Computed values

Task: estimate the PBEsol+DMFT result for a neutral $\mathrm{Ni_{Fe}}$ center in FeCoNiAl (F$\bar{4}$3m) (32-atom cell).
Answer: largest lasting moment of a d shell in the paramagnet 2.569 μB and largest instantaneous moment of a d shell 2.776 μB

Q: What does SevenNet-l3i5 (machine-learned potential) give for Na$_5$Cl$_4$Br (C2/m)?
A: The volume is 23.9 Å³/atom.

Q: What does PBEsol give for a neutral Y vacancy in YPd5Te (P4/mmm) (28-atom cell)?
A: The density of states within about 0.4 eV of the Fermi level is 0.366 states/eV per atom.

Q: What does MACE-MPA-0 (machine-learned potential) give for the (10$\bar{1}$0) surface of Sc$_6$RuP$_2$ (P$\bar{6}$2m) (18.5 Å film)?
A: The surface energy is 1.05 J/m2.